Task: estimate the rev-vdW-DF2 result for atomic Cl adsorbed on W(110), with half a layer of O in threefold hollows (2×1) (coverage 0.88 per nm²).
Answer: shortest Cl(adsorbate)-W(surface) bond length 2.48 Å

Q: What does r²SCAN+rVV10 give for SiCl4 adsorbed on bare monoclinic WO3(001) (coverage 0.92 per nm², intact)?
A: The shortest Cl(adsorbate)-W(surface) bond length is 3.09 Å and the largest change in Si-Cl bond length on adsorption is 0.025 Å.